| crystal | space group | system | theory | result |
|---|---|---|---|---|
| SiGeO4 | Cmmm | -1.5% biaxial strain in the (001) plane | HSE06@PBE | theoretical bandgap energy 5.28 eV |
| WMoN2 | Cc | - | PBEsol | volume per atom 9.9 Å³/atom |